Calculated properties

We ran r²SCAN ΔSCF on HSE06 geometries on an added S atom (bonded to 3 Al at 2.16 to 2.29 Å; 5.3 Å into the amorphous Al2O3 from the interface) at an O vacancy with added S (charge 0; 5.3 Å into the amorphous Al2O3 from the interface) in a stack of amorphous InGaZnO$_{4}$ with an amorphous Al$_{2}$O$_{3}$ overlayer (remark: atoms' shifts narrowly missed their lab check; one small model of the interface) and found that its core-level S 2p3/2 binding energy (on a scale that puts the mean O 1s line of the amorphous Al2O3 at 531 eV, calibrated to one measured line of each element) is 161.33 eV.

We ran PBEsol ΔSCF on r²SCAN+rVV10 geometries on an S atom (in a molecule with no bond to the surface; bonded to 3 O and C) of intact adsorbed MeSO3H on α-cristobalite SiO$_{2}$(101) surface with 2.4 OSi(CH3)3 and 2.4 OH groups per nm² (θ = 0.61 nm⁻²) (remark: its lab check passed, but had no case like this; one of several forms of this termination) and found that its E$_{B}$(S 2p3/2) (adsorbate-free surface E$_{vac}$ = 0, calibrated to one experimental line) is 173.34 eV.